## ZrSnS4 (space group C2/m)
r2SCAN+rVV10 results
median of the energy distribution of optical transitions: 4.998 eV

## Pd2AlGa (space group P4/mmm), 3/3 superlattice
PET-OMat-S (machine-learned potential) results
average volume per atom: 15 Å³ per atom

## CaMnO2 (space group P4/mmm), 1/1 superlattice
PBE0 results
remark: not the ground state
net magnetic moment μ: 1.2 μB per atom

## Hf2V4AsP (space group C2/m), 2/2 superlattice
r2SCAN meta-GGA results
mean nearest-neighbour (NN) distance of phosphorus for a coordination number of 9: 2.499 angstrom
mean nearest-neighbour (NN) distance of arsenic for a coordination number of 9: 2.551 angstrom

## HfInN2 (space group P4/nmm), 2/2 superlattice
r2SCAN meta-GGA results
average volume per atom: 12 Å³ per atom

## LiHg2InS4 (space group I-4)
rSCAN results
average volume per atom: 24 Å³ per atom

## Rb2SrCaP2 (space group P-4m2)
DFT (PBEsol) results
harmonic average of the effective mass of holes over crystal directions: 0.969 m₀
isotropic shear modulus μ (Hill approximation): 9.89 GPa
E_Hill: 25.91 GPa
C11: 44.43 GPa
C12: 5.67 GPa
C13: 16.58 GPa

## TiPdAu (space group Cmmm), 1/1 superlattice
optPBE-vdW results
density of electronic states g(E) within roughly 0.4 eV on either side of the Fermi level: 0.605 states/eV per atom

## AlGaSSe2 (space group Imm2), 1/1 superlattice
r2SCAN meta-GGA results
harmonic average of the effective mass of holes over crystal directions: 0.453 m₀
median of the energy distribution of optical transitions: 6.368 eV

## YLu (space group P-6m2), 3/3 superlattice
DFT (PBEsol) results
ΔE_f: 0.0 eV per atom

## ZrPdPtSiGe (space group C222), 1/1 superlattice
BEEF-vdW results
R(589 nm): 50.89 %
n(589 nm): 3.017
Im(ñ) at 589 nm: 2.905
n(193 nm): 1.787
Im(ñ) at 193 nm: 2.254

## Mo4C3 (space group R-3m)
DFT (PBEsol) results
ΔE_f: 0.0 eV per atom